Computed values

rhombohedral AuSn2Sb (space group No. 166); EV93; density of states within about 0.4 eV of the Fermi level: 0.445 states/eV per atom
tetragonal HfZr2Cu (space group No. 123); DFT-PBEsol; density of states within about 0.2 eV of the Fermi level: 0.794 states/eV per atom; mean Fermi velocity: 2.915 10⁵ m/s; shear modulus (Hill average): 49.02 GPa; Young's modulus (Hill average): 128.9 GPa; elastic constant C11: 186.7 GPa; elastic constant C12: 63.81 GPa
Ga2TeS, atomically thin sheet; DFT (LDA) (remark: doubtful); ionization energy: 5.1 eV
tetragonal Ti3TaCu2 (space group No. 123); DFT-r2SCAN (remark: doubtful: this method may have relaxed the cell to another structure than the given one); elastic constant C33: 158.5 GPa; elastic constant C44: 70.21 GPa